Crystal & Space group & Case & Theory & Result \\
\hline
AlGaNP & P3m1 & - & PET-OMAD-S (machine-learned potential) & elastic constant C44 45.93 GPa \\
GeBi2Te4 & - & neutral vacancy on the Bi sublattice (V(Bi)) (site 2 of 2) in a sheet, +1% in-plane biaxial strain, 28-atom supercell, referenced to the pure elements & PBEsol & formation energy 2.1 eV \\
HfSnGe2O8 & I-4 & F substituting for O (2-fold site), 12.5% F & PBEsol & lattice constant a 4.935 Å; lattice constant c 10.94 Å; mean distance from the doped site to its nearest neighbour 2.079 Å; change in volume per atom 7.178 % \\
Al2GaAs3 & - & (100) surface slab, ~8 Å thick ({110} of the parent cubic lattice), outermost As replaced by Sb & PBE & mean distance to the nearest neighbour 2.500 Å; height between the outermost atoms 7.178 Å; distance from a replaced site to the nearest atom of the rest of the film 2.605 Å \\